Al₃BN₂P₂ (112̄0) [No. 156], 4.9 Å thick layer by HSE12s (remark: doubtful: this k-mesh is coarse for a metal) → electron affinity χ 3.6 eV
KInS (001) [No. 63], 9.0 Å thick layer by HSE06 → electron affinity χ 2.4 eV
MgCd₄Se₂Te₃ (112̄0) [No. 160], 8.9 Å thick layer by HSE03 → electron affinity χ 3.8 eV
K2MnH6 [Fm-3m], (110) surface, 5.7 Å film by PBEsol → electron affinity χ 3.1 eV